{"compound": "Ca3N2", "space_group": "R-3c", "system": "(11-20) surface", "method": "DFT-r2SCAN", "E_surf [J/m2]": 1.07}
{"compound": "B1 BaO", "method": "G0W0@HSE06", "minimum direct G0W0 band gap (HSE06 starting point) [eV]": 4.30, "Eg^dir − Eg (HSE06+G0W0) [eV]": 0.00, "measured": "smallest direct gap = 3.98 eV (NaCl type, single crystal, 2 K, direct gap at X point)"}
{"compound": "Ti₈C₃N₄", "space_group": "C2/m, No. 12", "method": "r²SCAN+DMFT at 600 K with a fixed double counting, paramagnetic", "PM-state E_gap (DMFT) [eV]": 0.0, "ratio of the DMFT effective mass to the band mass": 1.13, "instantaneous local moment from dynamical mean-field theory [μ_B]": 1.494, "long-time local moment from DMFT [μ_B]": 0.03}
{"compound": "HfMoO4", "space_group": "P2/c", "system": "(11-1) surface", "method": "DFT-r2SCAN", "E_surf [J/m2]": 1.21}
{"compound": "SnNiSb₂", "space_group": "Immm, No. 71", "method": "DFT-r2SCAN", "formation energy [eV atom⁻¹]": -0.10}
{"compound": "cubic TiLaO₃", "space_group": "Pm-3m, No. 221", "method": "DFT-r2SCAN", "bulk modulus B0 [GPa]": 200}
{"compound": "TiTa2O6", "space_group": "P42/mnm", "method": "DFT-r2SCAN", "maximum local magnetic moment [μ_B]": 0.90, "magnetisation μ0M [T]": 0.00, "Fermi-level spin polarization magnitude [%]": 0.00, "FM stabilisation energy against the most favourable competing order [meV per magnetic atom]": -36}
{"compound": "AlFe₆Ge", "space_group": "P4/mmm, No. 123", "method": "DFT-r2SCAN", "formation energy [eV atom⁻¹]": -0.13}
{"compound": "(1 3 0) AlTi₃O surface", "space_group": "Cmcm, No. 63", "method": "DFT-r2SCAN", "work function [eV]": 3.91}
{"compound": "KV5Te8", "space_group": "C2/m", "method": "r²SCAN+rVV10", "volume [Å3/atom]": 26.4}
{"compound": "AlLiSi₃O₈", "space_group": "P-1, No. 2", "method": "DFT-HSE06", "computed VBM–CBM gap [eV]": 7.22}
{"compound": "(0 1 2) AuSc₂ surface", "space_group": "Pnma, No. 62", "method": "DFT-r2SCAN", "E_surf [J/m2]": 1.55}
{"compound": "(0 1 0) AlIn₂AsS₃ surface", "space_group": "Cm, No. 8", "method": "r²SCAN+rVV10", "E_surf [J/m2]": 0.54}
{"compound": "Sr2Si5N8", "space_group": "Pmn21", "method": "DFT-r2SCAN", "bulk modulus B0 [GPa]": 169}
{"compound": "α-ZrSi", "space_group": "Pnma", "method": "DFT-r2SCAN", "crystal density [g/cc]": 5.61, "decomposition energy ΔEd (compound minus competing phases) [meV atom⁻¹]": -102, "energy of cohesion [eV atom⁻¹]": 6.15, "electronic DOS g(EF) [per eV per atom]": 0.22, "measured": "density = 5.56 g/cm³ (B27 orthorhombic)"}
{"compound": "Ta₃TiC₄", "space_group": "Pm-3m, No. 221", "method": "DFT-r2SCAN", "bulk modulus B0 [GPa]": 323}
{"compound": "Zn₃NaKO₄", "space_group": "Cm, No. 8", "method": "DFT-r2SCAN", "volume [Å3/atom]": 13.4}
{"compound": "Al₃Co₄Fe", "space_group": "P4/mmm, No. 123", "system": "u: 3.2, j: 0.4, double counting: fixed, bands: r2scan, kelvin: 600", "method": "r²SCAN+DMFT at 600 K with U = 3.2 eV, J = 0.4 eV and a fixed double counting", "magnetic-ion character at the poorer band edge in DMFT, set to 0 if gapless or if a wide band determines the gap [%]": 0.00}
{"compound": "NaBO₂", "space_group": "R-3c, No. 167", "method": "diffusion Monte Carlo on cohesion (with LDA's fixed nodes, against r²SCAN)", "DMC correction to the cohesive energy [eV atom⁻¹]": -0.02}
{"compound": "TlY₂LiO", "space_group": "P4/mmm, No. 123", "method": "DFT-r2SCAN", "shear modulus [GPa]": 60, "Young modulus [GPa]": 144}
{"compound": "Mn₇F₁₆", "space_group": "R-3, No. 148", "method": "r²SCAN+U", "net magnetic moment μ [Bohr magnetons per atom]": 0.00}
{"compound": "cubic SrRbCl₃", "method": "DFT-HSE06", "computed direct gap Eg^dir [eV]": 6.22}
{"compound": "CuP₂Se", "space_group": "Pbca, No. 61", "method": "DFT-HSE06", "computed VBM–CBM gap [eV]": 1.52}
{"compound": "(2 2 -1) Tl₈S₃I₂ surface", "space_group": "C2/m, No. 12", "method": "r²SCAN+rVV10", "remark": "perhaps lowered by a distortion", "E_surf [J/m2]": 0.24}
{"compound": "MoHfN₂", "space_group": "Pnma, No. 62", "method": "DFT-r2SCAN", "shear modulus [GPa]": 174, "Young modulus [GPa]": 439}
{"compound": "ZnBaOSe", "space_group": "P6₃mc, No. 186", "method": "DFT-HSE06", "computed VBM–CBM gap [eV]": 3.14}
{"compound": "HfFe3B2", "space_group": "P6/mmm", "method": "DFT-r2SCAN", "computed VBM–CBM gap [eV]": 0.00}
{"compound": "Li2CeN2", "space_group": "P-3m1", "method": "the RPA on formation and cohesion (on r²SCAN's orbitals)", "formation energy in the random phase approximation [eV atom⁻¹]": -1.061}
{"compound": "BaSb₂O₆", "space_group": "P-31m, No. 162", "method": "DFT-r2SCAN", "formation energy [eV atom⁻¹]": -2.08}
{"compound": "Co4ZnSi3", "space_group": "R3", "method": "DFT-r2SCAN", "formation energy [eV atom⁻¹]": -0.34}
{"compound": "NiFe₄", "space_group": "I4/m, No. 87", "system": "double counting: fixed, bands: r2scan, kelvin: 300", "method": "r²SCAN+DMFT at 300 K with a fixed double counting", "magnetic-ion character at the poorer band edge in DMFT, set to 0 if gapless or if a wide band determines the gap [%]": 0.00}
{"compound": "TiFeBiSrO₆", "space_group": "R3, No. 146", "method": "r²SCAN+U", "net magnetic moment μ [Bohr magnetons per atom]": 0.00}